First-principles data

DFT-PBEsol predicts that nickel gallium germanide (Ni4GaGe3) in No. 229 has an E_f of -0.19 eV/atom.